DFT results

At the GGA-PBEsol level, the Sc3Pd2(110) surface [P4/mmm] (6.9 Å film) shows a DOS within ~0.2 eV of EF of 1.026 states/eV per atom. According to r²SCAN, the Sc5Ag4In(110) surface [P4/mmm] (4.8 Å film) has a DOS within ~0.2 eV of EF of 1.077 states/eV per atom. According to GGA-PBEsol, LaAg2SnGe [I4mm] has a DOS within ~0.2 eV of EF of 0.243 states/eV per atom, a modulus of rigidity (Hill average) of 40.79 GPa, a Hill Young's modulus EH of 105.5 GPa, an elastic stiffness coefficient c11 of 132.3 GPa, an elastic stiffness coefficient c12 of 52.33 GPa and an elastic stiffness coefficient c13 of 66.55 GPa. At the r²SCAN level, a (11-20) film of BaSrCu2Si2 (about 8 Å thick, with Cs for the outermost Ba) shows a DOS within ~0.2 eV of EF of 0.802 states/eV per atom. At the r²SCAN level, the (110) surface of Y2Ni3 [Cmce] (6.6 Å film) shows a DOS within ~0.2 eV of EF of 0.731 states/eV per atom. According to GGA-PBEsol, the Au2In(101) surface [I4/mcm] (11.4 Å film) has a DOS within ~0.2 eV of EF of 0.416 states/eV per atom. At the HSE level, the Fe3Pt(0001) surface [R-3m] (3.4 Å film) shows a DOS within ~0.2 eV of EF of 0.251 states/eV per atom, a near-EF spin polarization of -6.11 % and a largest on-site spin moment of 3.337 μ_B. According to GGA-PBEsol, AuSnSb2 [Cmmm] has a DOS within ~0.2 eV of EF of 0.459 states/eV per atom and a mean Fermi velocity ⟨vF⟩ of 9.384 10⁵ m/s.